First-principles data

r2SCAN+rVV10 gives Ga,F-codoped polar orthorhombic Hf0.5Zr0.5O2 (Pca2₁) with Ga on 6.25% of cation sites and F on 3.12% of anion sites (stress-free boundary conditions, one quasirandom Hf15Zr15Ga2O62F2 simulation cell, whole-cell polarization switching that swaps polar and spacer layers) an average displacement of the anions with respect to the cations of 0.514 angstrom and an average effective charge carried by an anion during switching of -1.91 e.